scalar-relativistic Hartree-Fock gives the B–Pb pair (neutral atoms, isolated) (lowest electronic state found, spin-unrestricted) (remark: unlike r2SCAN's) a number of spin-up minus spin-down electrons with the atoms 1.6 Å apart of 3. HSE06 at r2SCAN's lattice gives interstitial C next to interstitial H in C in Fd-3m (charge -1, Cs symmetry, local vibrational mode: the 2nd highest of 7 found about its light atoms) a mode frequency (harmonic) of 1892 cm^-1. r2SCAN with HSE06 band edges gives N_F in rutile MgF2 in P42/mnm, No. 136 (remark: such peaks were too low in GaN) an E_em (radiative h⁺ capture, initial charge -1) of 4.52 eV. r2SCAN molecular dynamics predicts that a recoiling Si atom in Si in Fd-3m (bonded to 4 Si, 144-atom cell at 0 K, kicked along [-0.17 -0.23 1], 39° from pointing at a bonded neighbour, on a line that passes 1.5 Å from the Si atom 1.8 Å ahead) (remark: not checked against measurements; may be too low, as the damage wasn't relaxed; from the kinematics of one head-on collision with a free atom) has an E_min of H ions to transfer E_d (any surviving defect) of 147 eV, an E_min of He ions to transfer E_d (any surviving defect) of 45.1 eV, an E_min of B ions to transfer E_d (any surviving defect) of 24.5 eV, an E_min of F ions to transfer E_d (any surviving defect) of 20.5 eV, an E_min of Ar ions to transfer E_d (any surviving defect) of 20.3 eV and an E_min of As ions to transfer E_d (any surviving defect) of 24.8 eV. r2SCAN+rVV10 gives a wurtzite-phase Al0.86Sc0.14N(0001) layer between two platinum (111) contacts held at the same potential (8 cation planes thick, ordered alloy with zigzag chains of the rarer cation, fcc Pt strained to fit the film, abrupt single-domain model, planes counted from the interface that the polarization points away from) (remark: not checked against measurements) a plane-resolved DOS at E = E_F in cation plane no. 1 of 0.013 per eV per cation, a plane-resolved DOS at E = E_F in cation plane no. 2 of 0.0016 per eV per cation, a plane-resolved DOS at E = E_F in cation plane no. 3 of 0.00020 per eV per cation, a plane-resolved DOS at E = E_F in cation plane no. 4 of 4.2e-05 per eV per cation, a plane-resolved DOS at E = E_F in cation plane no. 5 of 0.00011 per eV per cation and a plane-resolved DOS at E = E_F in cation plane no. 6 of 0.00047 per eV per cation. transition-state theory on ωB97M(2)//PBE0-D3(BJ) gives the gas-phase reaction PH2(NMe2) → PH + HNMe2 (remark: not checked against measurements; the products need a change of spin) a common logarithm of the unimolecular rate coefficient in the high-pressure limit (s⁻¹), 200 °C of -11.0, a common logarithm of the unimolecular rate coefficient in the high-pressure limit (s⁻¹), 300 °C of -6.8 and a common logarithm of the unimolecular rate coefficient in the high-pressure limit (s⁻¹), 400 °C of -3.8. RPBE//rev-vdW-DF2 predicts that the reaction Ir(EtCp)(cod)* → Ir(cyclo[CCH2CH2CHCHCH2CH2CH])(EtCp)* + H* on Ir(111) precovered with 7.4 O per nm² (1.61 nm² cell, cod: 1,5-cyclooctadiene) (remark: any barrier to entering the layer is left out) has a transition-state energy relative to the gas-phase reactant of 2.07 eV. HSE06 (relaxed in HSE06) gives H at an interstitial site in a-InGaZnO4 (168-atom sample no. 6) (remark: a learned potential made the glass; the activation energy is too high, to judge by measurements) a minimax barrier for long-range diffusion starting at the lowest-energy site, charge state +1 of 1.39 eV. r2SCAN on HSE06 geometries gives the (V_O + Ge_Al) complex in alpha-Al2O3 (charge -2, spin 1/2, about C1 symmetry, nucleus: O with 3 Al at 1.77 to 1.85 Å, 2.41 Å from the atom with the most spin) an electric quadrupole interaction constant eQV_zz/h of O-17 of 2.40 MHz and a Voronoi atomic spin population ρ of 0.098 electrons. r2SCAN+rVV10 predicts that the reaction La* + HCOOH(g) → La(HCOO)* + H* (on O) at a top La atom (originally bonded to 6 O) on clean h-La2O3(0001) (1.20 nm² cell) (remark: not checked against measurements) has a ΔE of ligand uptake of -1.96 eV. transition-state theory with Eckart tunneling on PBE0-D3(BJ)//ωB97X-D3(BJ) gives the gas-phase abstraction Ni(dmap)2 + H → Ni(CH3N(CH3)CHCH(CH3)O)(dmap) + H2 (dmap: 1-dimethylamino-2-propoxide) (remark: not checked against measurements; spin-contaminated) a decadic logarithm of the reaction rate constant in cm³ per molecule per second at 100 °C in the high-pressure limit of -12.4, a decadic logarithm of the reaction rate constant in cm³ per molecule per second at 200 °C in the high-pressure limit of -12.0, a decadic logarithm of the reaction rate constant in cm³ per molecule per second at 300 °C in the high-pressure limit of -11.7 and a decadic logarithm of the reaction rate constant in cm³ per molecule per second at 400 °C in the high-pressure limit of -11.4. optB88-vdW on rev-vdW-DF2 geometries gives an ordered monolayer of the amine C6H7N (R-NH2 → RNH2*, R = phenyl) on unmodified WO3(001) in the monoclinic phase (1.84 molecules per nm², 1 per cell) (remark: this kind of calculation missed its lab check; such changes were mostly too negative) a work function shift ΔΦ on coating (vacuum-level step, excluding band bending) of -1.07 eV. r2SCAN+rVV10 on rescaled rev-vdW-DF2 geometries predicts that Hf substituting for one Cu atom in the first layer of the Cu(111) surface (remark: the same calculation in rev-vdW-DF2 missed its lab check on pure metals) has a substitutional energy of Hf at the Cu site (μ_Hf and μ_Cu from the pure solids) of 0.27 eV and an energy change on moving the impurity to this site from an equivalent site 4.1 Å below the surface of -0.18 eV. ωB97M(2)//PBE0-D3(BJ) gives the gas-phase reaction BiH2Ph → BiH2 + Ph (remark: not checked against measurements) a bond strength as the dissociation enthalpy at T = 298 K of 249.5 kJ mol⁻¹. ωB97M-V//PBE0-D3(BJ) gives the gas-phase reaction TeCl(SH) → TeCl + SH (remark: not checked against measurements; spin-orbit coupling is treated only roughly) a bond strength as the dissociation enthalpy at T = 298 K of 215.9 kJ mol⁻¹, a ΔG (298 K, 1 bar) of 178 kJ mol⁻¹, a ΔG (500 K, 1 bar) of 152 kJ mol⁻¹ and a ΔG (700 K, 1 bar) of 126 kJ mol⁻¹. ωB97M-V/SMD//B3LYP-D4 with 12 explicit outer waters plus a DLPNO-CCSD(T) correction found without them gives the formation of [SbF2(OH)2]⁻ and H2O from [SbF(OH)3]⁻ and HF in aqueous media (remark: not checked against measurements, and ωB97M-V/SMD's mean absolute error on binding constants is 1.8 log units) a log K at 25 °C of 5.6. LAK + Landauer transport gives the asymmetric 61.9° grain boundary (1 -5 5)/(-7 -1 1) (Σ17) in bcc Mo (remark: the same calculation in r2SCAN missed its lab check; a form of nearly equal energy has another resistance) a specific resistance of 1.02 fΩ m², a ⟨R⟩ for electrons impinging from the (1 -5 5) grain of 53.1 %, a ⟨R⟩ for electrons impinging from the (-7 -1 1) grain of 55.8 % and a specific Landauer conductance (per unit area) of 0.5308 ×10¹⁵ S/m². r2SCAN+rVV10 gives atomic O on the bare (001) surface of monoclinic HfO2 (coverage 0.95 per nm²) (remark: the surface is metastable, as it has a lower form) a net atoms-in-molecules (Bader) charge on the adsorbate of -0.70 e, an adsorption-induced vacuum level shift of 0.10 eV and an absolute net spin population of the adsorbate from Hirshfeld analysis of 0.00 μB. harmonic transition-state theory on RPBE//rev-vdW-DF2 gives the reaction AlH3(N(CH3)3)* → AlH2(N(CH3)3)* + H* on Ru(0001) (remark: it probably has a faster way to split) a log10(k_1/s⁻¹), forward step, T = 200 °C of 12.8, a log10(k_1/s⁻¹), forward step, T = 300 °C of 13.0, a log10(k_1/s⁻¹), forward step, T = 400 °C of 13.1, a log10 of the reverse rate constant in s⁻¹ at 300 °C, per site at unit coverages of 12.6 and a log₁₀ of the surface reaction probability per collision from the gas phase at 300 °C of 0.0. r2SCAN ΔSCF on r2SCAN+rVV10 geometries gives an O atom (in C2H5O3Zn; bonded to 2 O) of the adsorbed product of the step O-ZnEt* + O3 → O-Zn(CH2CH2-OOOH)* (earlier: ZnEt2 binds at O-H and loses Et as C2H6) on hydroxyl-terminated wurtzite ZnO(0001) with bridging OH at a surface density of 5.6 nm⁻² (coverage 0.92 per nm²) (remark: not checked against measurements; the slab has an unscreened polarization field; the product may have lower forms) an initial-state part of the O 1s shift (relative to O bonded to 2 O in gaseous O3) of -6.05 eV. r2SCAN+SOC + Boltzmann transport with a constant mean free path gives B12 Y1 in Fm-3m, No. 225 (r2SCAN structure) (remark: not checked against measurements) a transverse orbital magnetoresistance ratio averaged over three axes for field times mean free path of 100 T nm of 0.32 %, a transverse orbital magnetoresistance ratio averaged over three axes for field times mean free path of 1000 T nm of 14 %, a longitudinal orbital magnetoresistance Δρ/ρ at Bℓ = 100 T nm, averaged over three axes of 0.16 % and a longitudinal orbital magnetoresistance Δρ/ρ at Bℓ = 1000 T nm, averaged over three axes of 5.4 %. r2SCAN on r2SCAN+rVV10 geometries gives a Mo atom (in ClMoO2; bonded to 2 O and Cl, and to Ge of the surface) of the adsorbed product of the step Ge-H* + MoO2Cl2 → Ge-MoO2Cl* + HCl on H-terminated Ge(100)-(2×1) (one H per dimer atom) (coverage 0.78 per nm²) (remark: the product may have lower forms; less sure, as electrons probably drifted into a level that the hole pulls down) a Mo Bader charge (core-hole state, incl. hole charge) of 1.68 e and a Bader electrons gained by the adsorbate upon core-hole creation (overestimates the charge transfer) of 0.87. ωB97X-D3(BJ) gives the gas-phase ligand exchange Si(CH3)3(N(CH3)2) + AlH3 → SiH(CH3)3 + AlH2(N(CH3)2) a Si-H bond length in the first product (bond formed by the reaction) of 1.49 Å, a Mayer's bond order for the new silicon-hydrogen bond in the first-listed product of 0.94, a Hirshfeld atomic charge of silicon in product 1 of 0.36 e, a d(Al–N) of the new bond in the second product of 1.77 Å, an Al–N Mayer bond order in the second product (new bond) of 1.20 and a charge on the aluminum centre in the second product by Hirshfeld partitioning of 0.49 e. r2SCAN+rVV10 predicts that the reaction N-H* + PH3 → N-PH2* + H2 on a-Si2N2O surface with 1.7 NH2 nm⁻², 3.4 OH nm⁻² and 3.4 NH nm⁻² (1.18 nm² cell) (remark: its edge-sharing tetrahedra may be unusually reactive; one patch of a glass that a learned potential made; the slab has a lower form) has a bond distance of the new P-N bond in the final state of 1.71 Å. r2SCAN+rVV10 predicts that AlMe3 adsorbed on 4H-SiC(0001), with one H on each top Si atom (coverage 1.02 per nm², intact) has a deformation energy of the surface of 0.01 eV, an adsorbate deformation energy of 0.03 eV, an interaction energy of adsorbate and substrate frozen in their adsorbed geometries of -0.41 eV and a nonlocal dispersion contribution to the adsorption energy of -0.27 eV. HSE06 (relaxed in HSE06) gives an O vacancy in amorphous In-Ga oxide (In:Ga = 2:1) (180-atom sample no. 7) (remark: a learned potential made the glass; not checked against measurements; the RPA puts such levels lower in energy) an E_CBM − ε(+2/0), each charge state in its own ground-state site of -0.51 eV. r2SCAN+rVV10 gives the monoclinic P21/c phase of Hf0.5Zr0.5O2 with 3.12% uncompensated vacancies on the O sublattice (stress-free, one quasi-random Hf16Zr16O62 cell) (remark: not checked against measurements) a pseudocubic short-axis length of 5.100 Å, a length of the middle pseudocubic axis of 5.212 Å and a longest pseudocubic lattice constant of 5.251 Å. r2SCAN + Boltzmann transport with a constant relaxation time gives hexagonal Laves phase TaCr2 (r2SCAN structure) (remark: this method missed its lab check on Hall coefficients for a constant mean free path; the mean Hall coefficient's sign depends on the scattering that is assumed) a weak-field ordinary Hall coefficient at 295 K with the magnetic field along the a axis of 0.214 ×10⁻¹⁰ m³/C, a weak-field ordinary Hall constant at 295 K for a c-axis field (positive if hole-like) of 4.94 ×10⁻¹⁰ m³/C and a direction-averaged ordinary low-field Hall coefficient R_H at 295 K (negative for electrons) of 1.79 ×10⁻¹⁰ m³/C. ωB97M-V/SMD//B3LYP-D4 with no outer waters and a literature proton hydration energy predicts that the aqueous half-reaction [Cu(NO3)(H2O)5]⁺ + e⁻ ⇌ [Cu(NO3)(H2O)3] + 2 H2O (ligand, in any protonation state: nitrate) (remark: this method missed its lab check; the method's mean absolute error on like measurements is 0.49 V) has a standard half-cell reduction potential versus SHE of 0.66 V. transition-state theory with Eckart tunneling on PBE0-D3(BJ)//ωB97X-D3(BJ) gives the vapor-phase conversion of TiF4 to Ti(CH3CH(CH3)O)F3 by protonolysis with CH3CH(CH3)OH (byproduct HF) (remark: the same calculation in ωB97M-V missed its lab check on rates) a decadic logarithm of the reaction rate constant in cm³ per molecule per second at 100 °C in the high-pressure limit of -16.4, a decadic logarithm of the reaction rate constant in cm³ per molecule per second at 200 °C in the high-pressure limit of -16.1, a decadic logarithm of the reaction rate constant in cm³ per molecule per second at 300 °C in the high-pressure limit of -15.9 and a decadic logarithm of the reaction rate constant in cm³ per molecule per second at 400 °C in the high-pressure limit of -15.7. HISS gives hydrogen interstitial defect in amorphous In-Ga-Zn oxide of metal composition In:Ga:Zn = 3:1:2 (mean over samples) (remark: a learned potential made the glass; not checked against measurements) a depth of the (+1/-1) level below the conduction band edge with each charge state at its most stable site and only the hydride counted at -1 of -0.65 eV. transition-state theory on r2SCAN+rVV10 predicts that the reaction Mo(C6H6)2 → C12H11Mo* + H* (by C-H scission) at a full inhibitor layer of acetylacetone (enol) (bound by Hacac → C5H7O2* + ½ H2; 2.7 per nm²) on W (110), bare (1.48 nm² cell, gas at 10 Pa) (remark: not checked against measurements; a structure isn't fully relaxed; assumes that the H is carried off; from a constrained structure, not a true saddle; the top may be a constrained point on the way into the layer; with estimated vibrations) has a log10 of the net rate per site in s⁻¹ at 150 °C, ignoring competing reactions of -30.9, a log10 of the net rate per site in s⁻¹ at 250 °C, ignoring competing reactions of -25.3 and a log10 of the net rate per site in s⁻¹ at 350 °C, ignoring competing reactions of -21.5.